Calculated properties

a FeCo (110) contact on LaFeO3 (100) was studied in r2SCAN+rVV10 with HSE06 band edges (remark: this method failed a lab check: a barrier's change between two metals on one substrate), where its barrier height Φ_Bn equals 1.05 eV and its barrier height Φ_Bp equals 2.61 eV.
the TiO2-terminated SrTiO3 (001)–Au (111) interface was studied in r2SCAN+rVV10 with HSE06 band edges, where its barrier height Φ_Bn equals 0.81 eV.
Within r2SCAN+rVV10, WTeS on PdSe2 is found to have an E_b of 15.96 meV/Å², an interfacial distance of 3.244 angstrom and an interfacial dipole of 0.024 eV.
Within r²SCAN, interstitial O at the NiGe(101)/Ge(111) interface (1.79×10¹⁴ cm⁻²) (remark: another sort of site lies lower; an idealized interface; this method failed its lab check) is found to have an interface segregation energy E_seg with respect to bulk Ge of -0.79 eV, an interfacial segregation energy relative to bulk NiGe of -1.89 eV and a partition energy in NiGe relative to Ge of 1.10 eV.
Within HSE06 + SOC, Si0.5625Ge0.4375/Si0.96875Ge0.03125 on Si0.75Ge0.25(001) is found to have a conduction-band offset (Si0.96875Ge0.03125 minus Si0.5625Ge0.4375) of -0.286 eV, a valence-band offset (Si0.5625Ge0.4375 minus Si0.96875Ge0.03125) of 0.321 eV, a calculated E_g(Si0.5625Ge0.4375) of 0.936 eV and a calculated E_g(Si0.96875Ge0.03125) of 0.970 eV.
a film of bcc W (110) on Pd16S7 (110) was studied in r2SCAN+rVV10, where its W_sep equals 4.28 J m-2, its shortest film–substrate distance equals 2.47 angstrom and its contact potential difference V_CPD equals 0.18 eV.
a film of InGaSb2 (100) [zincblende (110)] on Rb2S5 (001) was studied in r2SCAN+rVV10, where its W_sep equals 0.28 J m-2, its shortest film–substrate distance equals 2.80 angstrom and its interfacial dipole equals 1.31 eV.
HfRh3 on β-Ga2O3(100) was studied in r²SCAN, where its γ_int equals 0.23 J m-2.
Within r2SCAN with HSE06 band edges, TiGe2 deposited on diamond (111) (remark: this method failed its lab check) is found to have a barrier height Φ_Bn of 4.04 eV and a barrier height Φ_Bp of 1.25 eV.
Within r2SCAN+rVV10 with HSE06 band edges, the LaOCl (001)–Bi (0001) interface is found to have a barrier height Φ_Bn of 2.09 eV.
a Si3Ge (112) [diamond structure (110)]/AlGaAs2 (112) [zincblende (110)] stack was studied in HSE (remark: not checked against measurements), where its valence-band offset (Si3Ge minus AlGaAs2) equals 0.33 eV and its conduction-band offset (Si3Ge minus AlGaAs2) equals -0.60 eV.
Within r2SCAN+rVV10 with HSE06 band edges, a SrTe (100)/ThCu2P2 (0001) stack is found to have a valence-band offset (SrTe minus ThCu2P2) of -0.57 eV and a conduction-band offset (SrTe minus ThCu2P2) of 1.28 eV.
Ru3V on amorphous SiO2 was studied in r²SCAN (remark: a learned potential made the glass), where its Φ_m,eff equals 4.291 eV, its vacuum WF of the gate electrode with the dielectric removed equals 4.292 eV and its unrelaxed work of separation equals 1.220 J m-2.
Pm-3m SrMg(110) on I41/amd ThCl4(101) was studied in r2SCAN+rVV10, where its shortest film–substrate distance equals 2.98 angstrom and its interfacial dipole equals -1.00 eV.
Within r²SCAN, In in place of Si at the interface of NiSi2(111) on Si(111), type A (1.95×10¹⁴ per cm²) (remark: an idealized interface; this method failed its lab check) is found to have an electron injection barrier at the contact of 0.57 eV and a p-type Schottky barrier height of 0.21 eV.
Within r2SCAN+rVV10, the C54-type TiSi2 (001)–Pt (001) interface (remark: this method failed its lab check) is found to have a W_sep of 5.08 J m-2, an interfacial work of adhesion (bounded above by 2γ of the metal) of 5.00 J m-2 and an equilibrium wetting angle θ_eq of 0 deg.
a film of perovskite CaSnO3 (100) on Gd2O3 (110) was studied in r2SCAN+rVV10, where its W_sep equals 1.46 J m-2, its shortest film–substrate distance equals 2.19 angstrom and its interfacial dipole equals 0.91 eV.
Within r2SCAN+rVV10, a film of ScAl3N4 (010) on 1L WS2 (remark: this method missed its lab check) is found to have a bulk static ε_r of the film material along the surface normal of 9.08 and a bulk high-frequency dielectric constant of the film material along the film normal of 4.82.
Within HSE06 + SOC, GaAs0.5P0.375Sb0.125/AlxGa1−xAs (x = 0.75) on a (001) GaAs substrate is found to have a conduction-band offset (Al0.75Ga0.25As minus GaAs0.5P0.375Sb0.125) of 0.042 eV, a valence-band offset (GaAs0.5P0.375Sb0.125 minus Al0.75Ga0.25As) of 0.542 eV, a calculated E_g(GaAs0.5P0.375Sb0.125) of 1.377 eV and a calculated E_g(Al0.75Ga0.25As) of 1.961 eV.
a film of rhombohedral InSe (0001) on Ba3P2O8 (0001) was studied in r2SCAN+rVV10, where its W_sep equals 0.22 J m-2, its shortest film–substrate distance equals 3.43 angstrom and its interfacial dipole equals 0.40 eV.
Within r2SCAN+rVV10, Cu(001) on SrHfO3(001) (orthorhombic perovskite structure) is found to have a film–substrate separation of 1.66 angstrom.
I-42d MgGeAs2(001) on Fd-3m Ge(100), fit 3 was studied in r2SCAN+rVV10 with HSE06 band edges (remark: this method missed its lab check), where its valence-band offset (MgGeAs2 minus Ge) equals -0.54 eV and its conduction-band offset (MgGeAs2 minus Ge) equals 0.30 eV.
a film of CuAu3 (100) on Sc3InN (100) was studied in r2SCAN+rVV10, where its W_sep equals 3.12 J m-2, its shortest film–substrate distance equals 2.04 angstrom and its contact potential difference V_CPD equals 1.57 eV.
Within r2SCAN+rVV10, R-3m Y2C(10-14) on I4/mmm Ca4Bi2O(001) (remark: this method failed a lab check: work of separation) is found to have a W_sep of 0.78 J m-2.
Within r2SCAN+rVV10 with HSE06 band edges, P63/mmc Cd(0001) on Pnma YScO3(100) (remark: this method failed a lab check: a barrier's change between two metals on one substrate) is found to have a barrier height Φ_Bn of 2.47 eV and a barrier height Φ_Bp of 3.84 eV.
Within HSE06 + SOC, In0.375Ga0.625As0.6875Sb0.3125/InxGa1−xAs (x = 0.4375) on a (001) InP substrate is found to have a conduction-band offset (In0.4375Ga0.5625As minus In0.375Ga0.625As0.6875Sb0.3125) of -0.142 eV, a valence-band offset (In0.375Ga0.625As0.6875Sb0.3125 minus In0.4375Ga0.5625As) of 0.334 eV, a calculated E_g(In0.375Ga0.625As0.6875Sb0.3125) of 0.435 eV and a calculated E_g(In0.4375Ga0.5625As) of 0.627 eV.
the Mo-terminated SrMoO3 (001)–TiN (001) interface was studied in r2SCAN+rVV10, where its film–substrate separation equals 1.92 angstrom.
Within r2SCAN with HSE06 band edges, NiSi deposited on Si (110), with segregated O (remark: this method failed its lab check) is found to have a barrier height Φ_Bn of 0.49 eV and a barrier height Φ_Bp of 0.63 eV.
NbB deposited on H-terminated diamond (110) was studied in r²SCAN, where its γ_int equals 2.60 J m-2.
Within r2SCAN+rVV10, Pm-3m NdZn(100) on Im-3m Nb(100) is found to have a W_sep of 3.32 J m-2, a shortest film–substrate distance of 2.59 angstrom and a contact potential difference V_CPD of 0.40 eV.
YIn deposited on GaAs (001) was studied in r2SCAN with HSE06 band edges (remark: this method failed its lab check), where its barrier height Φ_Bn equals 0.49 eV and its barrier height Φ_Bp equals 0.74 eV.
TaC deposited on InGaP2 (110) was studied in r2SCAN with HSE06 band edges (remark: this method failed a lab check: a barrier's change between two contacts on one III–V crystal; this method failed a lab check: a barrier's change between two nitrides or other such compounds on Si or Ge), where its barrier height Φ_Bn equals 0.52 eV and its barrier height Φ_Bp equals 1.22 eV.